Calculated properties

## NiAs-type MoN
AM05 results
average DOS within approximately ±0.4 eV of the Fermi level: 0.488 states/eV per atom

## NbCoPtAl (Pmmm)
r²SCAN results
remark: doubtful: the average over energy may be far from the value at the Fermi level itself, and can even change the other way
average DOS within approximately ±0.4 eV of the Fermi level: 0.934 states/eV per atom

## Ti4Ta2AlCrC4 (P-6m2), SL with (m, n) = (1, 1)
PBEsol results
average DOS within approximately ±0.4 eV of the Fermi level: 0.449 states/eV per atom
spin polarisation in the vicinity of the Fermi level: 4.37 %
largest atomic spin magnetic moment: 2.400 μB

## Cd4BiAsCl2 (P3m1), SL with (m, n) = (1, 1)
PBE results
average DOS within approximately ±0.4 eV of the Fermi level: 0.191 states/eV per atom